Computed values

crystal, system, functional, remark, change in electron Schottky barrier height on polarization reversal (P away from minus toward the electrode) [eV]
a shorted capacitor of tetragonal (P4mm) PbZr0.5Ti0.5O3 (001) between Au(001) electrodes, "17 cation planes thick, ending in (Zr,Ti)O2, ordered alloy, fcc Au strained to fit the film, abrupt single-domain model", PBEsol on r2SCAN+rVV10 geometries, the same calculation in r2SCAN+rVV10 missed its lab check; sensitive to the k-mesh; includes any change in the interface's bonding, 1.13
orthorhombic (Pca2_1) ZrO₂(001) ferroelectric capacitor with Ru(0001) electrodes at zero bias, "monodomain layer 8 cation planes thick, abrupt junctions, hcp Ru strained to be commensurate with it, P taken as the difference from cubic fluorite", PBEsol with a finer k-mesh on r2SCAN+rVV10 geometries, the same calculation in r2SCAN+rVV10 missed its lab check; the electrode is strained by up to 5.5%; includes any change in the interface's bonding, -0.45
orthorhombic (Pca2_1) Hf₀.₅Zr₀.₅O₂(001) ferroelectric capacitor with W(110) electrodes at zero bias, "thickness 8 cation layers, ordered alloy, in-plane biaxial strain +2%, bcc-W strained to the film's lattice, single domain, abrupt interfaces, cubic fluorite as the polarization reference", LDA on r2SCAN+rVV10 geometries, the same calculation in r2SCAN+rVV10 missed its lab check; includes any change in the interface's bonding, -0.59
RuAl(110)/FE-Hf₀.₅Zr₀.₅O₂(001) (Pca2_1)/RuAl(110) junction at zero bias (short circuit), "idealized single-domain stack with sharp interfaces, ordered alloy film of 10 cation planes, its in-plane lattice imposed on RuAl (CsCl prototype), polarization taken as the change from cubic fluorite", PBEsol on r2SCAN+rVV10 geometries, the same calculation in r2SCAN+rVV10 missed its lab check; includes any change in the interface's bonding, -0.04
a shorted capacitor of tetragonal (P4mm) PbZr0.5Ti0.5O3 (001) between Pt(001) electrodes, "16 cation planes thick, ending in (Zr,Ti)O2 below and PbO above, ordered alloy, fcc Pt strained to fit the film, abrupt single-domain model, at the bottom electrode", LDA on r2SCAN+rVV10 geometries, the same calculation in r2SCAN+rVV10 missed its lab check; includes any change in the interface's bonding, 0.51
"short-circuited Pt/o-Hf₀.₅Zr₀.₅O₂/Pt heterostructure (polar Pca2_1 phase, all layers (111)-oriented)", "6 cation planes thick, ordered alloy, fcc Pt strained to fit the film, abrupt single-domain model, polarization counted from cubic fluorite, with 1 O removed for each outermost cation at its top interface, at the top electrode", PBEsol with a finer k-mesh on r2SCAN+rVV10 geometries, the same calculation in r2SCAN+rVV10 missed its lab check; an electrode reconstructed; includes any change in the interface's bonding, 0.39
polar Pca2_1 Hf₀.₅Zr₀.₅O₂(001) slab between the N faces of two TiN(111) electrodes shorted together, "8 cation planes thick, ordered alloy, rock-salt TiN strained to fit the film, abrupt single-domain model, polarization counted from cubic fluorite, with 1 O added for each outermost cation at its top interface, at the bottom electrode", LDA on r2SCAN+rVV10 geometries, the same calculation in r2SCAN+rVV10 missed its lab check; an electrode reconstructed; sensitive to spin; includes any change in the interface's bonding, -2.07
shorted capacitor of wurtzite Al0.67Sc0.33N (0001) on Mo(110) and under Ru(0001), "8 cation planes thick, ordered alloy with zigzag chains of the rarer cation, bcc Mo and hcp Ru strained to fit the film, abrupt single-domain model, at the bottom electrode", LDA on r2SCAN+rVV10 geometries, the same calculation in r2SCAN+rVV10 missed its lab check; includes any change in the interface's bonding, -0.24
orthorhombic (Pca2_1) ZrO₂(001) ferroelectric capacitor with W(110) electrodes at zero bias, "film thickness 8 cation planes, BCC W electrodes strained to the film, sharp interfaces, single domain, cubic fluorite reference for P", RPBE on r2SCAN+rVV10 geometries, the same calculation in r2SCAN+rVV10 missed its lab check; includes any change in the interface's bonding, -0.34
a shorted capacitor of polar (Pca21) Hf0.5Zr0.5O2 (001) between Ta-ended TaC(111) electrodes, "8 cation planes thick, ordered alloy, rock-salt TaC strained to fit the film, abrupt single-domain model, polarization counted from cubic fluorite", TASK on r2SCAN+rVV10 geometries, the same calculation in r2SCAN+rVV10 missed its lab check; includes any change in the interface's bonding, -0.81
polar Pca2_1 ZrO₂(001) slab between the N faces of two HfN(111) electrodes shorted together, "abrupt monodomain MFM stack, ferroelectric of 8 cation layers, rs-HfN strained to its lattice, P with respect to cubic fluorite", RPBE on r2SCAN+rVV10 geometries, the same calculation in r2SCAN+rVV10 missed its lab check; an electrode reconstructed; includes any change in the interface's bonding, -0.15
short-circuited Mo(110)/wurtzite Al₀.₆₇Sc₀.₃₃N(0001)/Mo(110) capacitor, "8 cation planes thick, ordered alloy with zigzag chains of the rarer cation, bcc Mo strained to fit the film, abrupt single-domain model, with 1/3 N added for each outermost cation at its top interface, at the top electrode", PBEsol with a finer k-mesh on r2SCAN+rVV10 geometries, the same calculation in r2SCAN+rVV10 missed its lab check; an electrode reconstructed; includes any change in the interface's bonding, -0.37